Calculated properties

Al2TeSe (R3m, no. 160), gap: G0W0, wavelength: 589, thickness: 500 / an independent-particle absorption spectrum with spin-orbit coupling (r²SCAN, with G0W0's shift) / theoretical absorption onset relative to the band gap with spin–orbit coupling 0.69 eV / refractive index n at 589 nm (with SOC) 2.71 / SOC-included refractive-index anisotropy Δn at 589 nm 0.138
HfTaPt6 (P63/mmc) / GGA-PBEsol / mean atomic volume 16 Å3/atom
GePN3 (P21, no. 4) / r²SCAN / BTE-calculated LTC along the a axis at 300 K using r2SCAN 54.65 W/(m·K) / phonon thermal conductivity along b at 300 K from r²SCAN Boltzmann transport calculations 64.45 W/(m·K) / c-axis lattice thermal conductivity at 300 K from the Boltzmann transport equation with r2SCAN 51.98 W/(m·K) / phonon mean free path at which the normalized cumulative κL reaches 0.5 (BTE with r2SCAN, T = 300 K) 374.1 nm / directionally averaged lattice thermal conductivity κl at 300 K for a monoisotopic composition (Peierls–Boltzmann equation, r2SCAN) 59.45 W/(m·K) / proportion of heat-carrying phonon scattering due to four-phonon interactions in an r2SCAN BTE calculation at 300 K 3.0 %
Sc4In2O9 (P-1, no. 2) / r²SCAN+rVV10 / G-modulus 80 GPa / Young's modulus 211 GPa